Simulation summary

Within r2SCAN+rVV10, PaRbSe3 (space group R-3m) is found to have a magnetization M of 0.00 Bohr magnetons per atom.
Ru4Cu3CeO12 (space group Im-3) was studied in r2SCAN+U, where its bulk modulus equals 233 GPa.
Within r2SCAN+rVV10, Lu2OSe2 (space group P21/c) is found to have a ρ of 8.25 g/cc, a decomposition energy (negative if stable) of 65 meV/atom and a cohesive energy per atom of 6.17 eV atom⁻¹.
Within r²SCAN, LiLa2FeO6 (space group C2/m) is found to have a maximum local magnetic moment of 2.37 μ_B, a spontaneous magnetization of 0.00 T and a ferromagnetic stabilization energy relative to the lowest competing magnetic order of -12 meV per magnetic atom.
Within r²SCAN, Ni2Co5P (space group Cmcm) is found to have a magnetization M of 1.15 Bohr magnetons per atom.
Within PBE, CsAuUTe3 (space group Cmcm) is found to have an average volume per atom of 36.9 A^3/atom.
Rh3As2 (space group P-4m2) was studied in PBE, where its average volume per atom equals 15.8 A^3/atom.
Within a learned potential, on a structure that the potential relaxed and DFT didn't, Co5Cs2O10 (space group R-3m) is found to have a volume after relaxation with a machine-learning interatomic potential instead of DFT of 16.03 A^3/atom, an energy of formation ΔEf from a machine-learned interatomic potential at the geometry optimized with that potential rather than DFT of -1.235 eV atom⁻¹ and a machine-learned force field energy above the hull of competing phases (MLFF-optimised geometry, not optimised by DFT) of 138 meV/atom.
Hg2Ag5Cl9 (space group C2/m) (gap: HSE06, wavelength: 589, thickness: 500) was studied in r²SCAN, where its calculated EP at the smallest direct gap equals 0.01 eV.
VNbCrO6 (space group Pna21) was studied in PBEsol+DMFT at 600 K, paramagnetic, where its largest instantaneous local magnetic moment along one axis from DMFT equals 3.06 μ_B, its maximum persistent local moment μ_loc (one Cartesian component, paramagnetic DMFT) equals 2.9 μ_B and its DMFT band gap in the paramagnetic phase equals 0.5 eV.
Within r²SCAN, IrAsTe (space group P213) is found to have a formation enthalpy of -0.51 eV atom⁻¹.
Fe4NiCuO8 (space group C2/m) was studied in r2SCAN+U, where its ρ equals 5.36 g/cc and its decomposition energy (negative if stable) equals 19 meV/atom. Experimentally, Cu0.5Ni0.5Fe2O4 (alloy, spinel, Fd-3m) has a density of 5.36 g/cm³ (ceramic, 298 K, X-ray density, X-ray diffraction).
Within r²SCAN, CrSiP2N6 (space group Cm) (remark: the magnetic order is undecided) is found to have a magnetization M of 0.20 Bohr magnetons per atom.
ordered K0.2Li0.8Br (space group P21) was studied in r2SCAN+rVV10, where its ρ equals 2.81 g/cc and its cohesive energy per atom equals 3.23 eV atom⁻¹.
LuRb2Cl5 (space group C2/m) was studied in PBE, where its ρ equals 3.09 g/cc, its decomposition energy (negative if stable) equals 7 meV/atom and its cohesive energy per atom equals 3.79 eV atom⁻¹.
AlLiH4 (space group I-4) was studied in a fit to the RPA's screening (on r2SCAN's bands), where its screening wave vector equals 1.06 Å⁻¹.